[r²SCAN] wurtzite GaN containing 16.7 at.% ytterbium relative to total cations, stress-free, one quasi-random Ga40Yb8N48 cell, single domain (remark: not checked against measurements): e33 piezoelectric coefficient = 1.24 C/m2, e31 piezoelectric coefficient = -0.51 C/m2, e15 piezoelectric coefficient = -0.29 C/m2, effective piezoelectric stress coefficient e31,f of a clamped film = -0.99 C/m2
[LDA] wurtzite GaN containing 25 at.% scandium relative to total cations, (0001) film at +2% biaxial strain, one quasi-random Ga36Sc12N48 cell, single domain (remark: not checked against measurements): e33 piezoelectric coefficient = 2.20 C/m2, e31 piezoelectric coefficient = -0.44 C/m2, e15 piezoelectric coefficient = -0.19 C/m2, effective piezoelectric stress coefficient e31,f of a clamped film = -1.57 C/m2
[r2SCAN+rVV10] vacancy-compensated Ba-doped Pca2₁ HfO2, Ba on 3.12% of cation sites and vacancies on 1.56% of O sites, (111) film at +2% biaxial strain, one quasi-random Hf31BaO63 cell, single domain, axis 1 the long one and 3 along the polarization as counted from fluorite (remark: not checked against measurements): e33 piezoelectric coefficient = -1.45 C/m2, e31 piezoelectric coefficient = -2.53 C/m2, e32 piezoelectric coefficient = -1.79 C/m2, e15 piezoelectric coefficient = -0.49 C/m2, e24 piezoelectric coefficient = 0.48 C/m2
[r2SCAN+rVV10] polar orthorhombic (Pca21) Hf0.5Zr0.5O2 with Gd on 12.5% of the cation sites and compensating vacancies on 3.12% of the O sites, stress-free, one quasi-random Hf14Zr14Gd4O62 cell, single domain, axis 1 the long one and 3 along the polarization as counted from fluorite (remark: not checked against measurements): e33 piezoelectric coefficient = -0.84 C/m2, e31 piezoelectric coefficient = -0.12 C/m2, e32 piezoelectric coefficient = -1.18 C/m2, e15 piezoelectric coefficient = 0.22 C/m2, e24 piezoelectric coefficient = 0.73 C/m2
[LDA] wurtzite AlN with Er on 25% of the cation sites, stress-free, one quasi-random Al36Er12N48 cell, single domain (remark: not checked against measurements): e33 piezoelectric coefficient = 2.12 C/m2, e31 piezoelectric coefficient = -0.78 C/m2, e15 piezoelectric coefficient = -0.39 C/m2, effective piezoelectric stress coefficient e31,f of a clamped film = -1.85 C/m2
[r²SCAN] wurtzite GaN containing 4.17 at.% gadolinium relative to total cations, stress-free, one quasi-random Ga46Gd2N48 cell, single domain (remark: not checked against measurements): e33 piezoelectric coefficient = 0.81 C/m2, e31 piezoelectric coefficient = -0.42 C/m2, e15 piezoelectric coefficient = -0.30 C/m2, effective piezoelectric stress coefficient e31,f of a clamped film = -0.65 C/m2
[LDA] Mg/Ti co-substituted wurtzite Al0.67Sc0.33N with cation-site fractions of 4.17% Mg and 4.17% Ti, stress-free, one quasi-random Al28Sc16Ti2Mg2N48 cell, single domain (remark: not checked against measurements): e33 piezoelectric coefficient = 3.17 C/m2, e31 piezoelectric coefficient = -0.81 C/m2, e15 piezoelectric coefficient = -0.23 C/m2, effective piezoelectric stress coefficient e31,f of a clamped film = -3.64 C/m2
[r2SCAN+rVV10] polar o-phase Hf0.5Zr0.5O2 (Pca2_1) doped with Sc on 6.25% of cation sites, with 1.56% of the O sites vacant for charge compensation and a further 1.56% vacant uncompensated, stress-free, one quasi-random Hf15Zr15Sc2O62 cell, single domain, axis 1 the long one and 3 along the polarization as counted from fluorite (remark: not checked against measurements): e33 piezoelectric coefficient = -1.51 C/m2, e31 piezoelectric coefficient = -1.38 C/m2, e32 piezoelectric coefficient = -1.53 C/m2, e15 piezoelectric coefficient = -0.21 C/m2, e24 piezoelectric coefficient = 0.61 C/m2
[LDA] wurtzite AlN containing 8.33 at.% gadolinium relative to total cations, (0001) film at +2% biaxial strain, one quasi-random Al44Gd4N48 cell, single domain (remark: not checked against measurements): e33 piezoelectric coefficient = 2.23 C/m2, e31 piezoelectric coefficient = -0.61 C/m2, e15 piezoelectric coefficient = -0.24 C/m2, effective piezoelectric stress coefficient e31,f of a clamped film = -1.55 C/m2
[r²SCAN] cation-codoped polar orthorhombic ZrO2 containing Sc (3.12% of cation sites) and Ta (3.12% of cation sites), stress-free, one quasi-random Zr30ScTaO64 cell, single domain, axis 1 the long one and 3 along the polarization as counted from fluorite (remark: not checked against measurements): e33 piezoelectric coefficient = -1.49 C/m2, e31 piezoelectric coefficient = -2.07 C/m2, e32 piezoelectric coefficient = -1.91 C/m2, e15 piezoelectric coefficient = -0.33 C/m2, e24 piezoelectric coefficient = 0.73 C/m2
[r²SCAN] Sr/Hf co-substituted wurtzite GaN with cation-site fractions of 25% Sr and 25% Hf, stress-free, one quasi-random Ga24Sr12Hf12N48 cell, single domain (remark: not checked against measurements): e33 piezoelectric coefficient = 1.51 C/m2, e31 piezoelectric coefficient = -0.41 C/m2, e15 piezoelectric coefficient = -0.26 C/m2, effective piezoelectric stress coefficient e31,f of a clamped film = -1.27 C/m2
[r²SCAN] vacancy-compensated Y-doped Pca2₁ ZrO2, Y on 6.25% of cation sites and vacancies on 1.56% of O sites, stress-free, one quasi-random Zr30Y2O63 cell, single domain, axis 1 the long one and 3 along the polarization as counted from fluorite (remark: not checked against measurements): e33 piezoelectric coefficient = -1.31 C/m2, e31 piezoelectric coefficient = -1.51 C/m2, e32 piezoelectric coefficient = -1.75 C/m2, e15 piezoelectric coefficient = -0.23 C/m2, e24 piezoelectric coefficient = 0.71 C/m2